First-principles data

Q: What does r2SCAN give for Cu3 Na1 S4 Ti1 (No. 215)?
A: The mean net atomic charge of Na from Bader analysis is 0.86 e, the mean net atomic charge of Cu from Bader analysis is 0.49 e, the mean net atomic charge of Ti from Bader analysis is 1.68 e and the mean net atomic charge of S from Bader analysis is -1.00 e.

Task: estimate the r2SCAN+rVV10 result for F10 Sb2 Sr1 (No. 9).
Answer: C44 18.4 GPa, C55 10.9 GPa, C66 2.1 GPa, C15 -6.2 GPa, C25 -4.0 GPa and C35 1.1 GPa

Q: What does r2SCAN+rVV10 give for C7H6O4N3S2Cl (P1)?
A: The number of electrons in occupied 2p states per N atom is 3.8, the band center ε_2p − E_VBM of occupied N states is -4.75 eV, the number of electrons in occupied 3p states per S atom is 1.5, the band center ε_3p − E_VBM of occupied S states is -7.10 eV, the number of electrons in occupied 3p states per Cl atom is 5.0 and the band center ε_3p − E_VBM of occupied Cl states is -2.81 eV.

Q: What does r2SCAN give for Ba2Ir2Al3 (C2/m)?
A: The interband ε2 at 3 eV is 9.7 and the interband ε2 at 5 eV is 5.4.

Task: estimate the r2SCAN result for Mn1 Sc1 Si2 Zr1 (No. 12) (remark: metallic, and in good metals electrons carry most of the heat).
Answer: bulk/shear modulus ratio 1.34, longitudinal sound velocity 6.98 km s⁻¹, shear wave velocity 4.27 km s⁻¹, average speed of sound 4.72 km s⁻¹, ΘD 548 K and minimum lattice thermal conductivity 1.3 W/(m·K)

Q: What does r2SCAN give for Li4 Mo5 O17 (No. 2)?
A: The number of electrons in occupied 4d states per Mo atom is 3.4, the band center ε_4d − E_VBM of occupied Mo states is -3.74 eV, the number of electrons in occupied 2p states per O atom is 4.8 and the band center ε_2p − E_VBM of occupied O states is -2.04 eV.

Q: What does r2SCAN give for C1 N1 Sb1 Ti3 (No. 164)?
A: The mean Bader atomic volume of titanium is 9.1 Å^3, the mean Bader atomic volume of carbon is 13.4 Å^3, the mean Bader atomic volume of antimony is 25.2 Å^3 and the mean Bader atomic volume of nitrogen is 12.1 Å^3.

Task: estimate the r2SCAN result for In1 Zn1 (No. 194).
Answer: mean Bader atomic volume of zinc 17.5 Å^3 and mean Bader atomic volume of indium 24.6 Å^3

Task: estimate the r2SCAN result for O6 Pa1 Pu1 (No. 87).
Answer: Pu–O nearest-neighbor distance 1.90 Å and Pa–O nearest-neighbor distance 1.96 Å

Q: What does r2SCAN give for Ga1 Hf1 (No. 57)?
A: The K0 is 128 GPa.

Task: estimate the r2SCAN result for Ag1 B2 K1 Pt6 (No. 191).
Answer: intensity reflection coefficient at 450 nm 58 %, intensity reflection coefficient at 550 nm 59 %, intensity reflection coefficient at 633 nm 63 % and intensity reflection coefficient at 650 nm 64 %

Q: What does r2SCAN give for K4V2O7 (C2/m)?
A: The crystallographic density Dx is 2.72 g/cm^3.